Calculated properties

aqueous reaction in which the HO2⁻ anion oxidizes the gallium–arsenic bond of the GaAs model cluster Ga(OH)2(H2O)-AsH2, with 3 extra water molecules treated explicitly, 1 mol L⁻¹ etchant, oxidation via a multistep mechanism by ωB97M-V/SMD//B3LYP-D4 (remark: this method missed its lab check; probably too high, as this functional overestimates saddles with a long O-O bond; the metal has fewer neighbors than in many solids, so may react far more easily than its film; the metal may hold too few waters; ωB97M-V's barriers on metals are below measured ones) -> continuum solvation part of the Gibbs energy barrier at 25 °C -14.1 kJ/mol, zero-point part of the Gibbs energy barrier at 25 °C -9.5 kJ/mol, thermal enthalpy part of the Gibbs energy barrier at 25 °C 0.7 kJ/mol, entropic (-TΔS) part of the Gibbs energy barrier at 25 °C -1.8 kJ/mol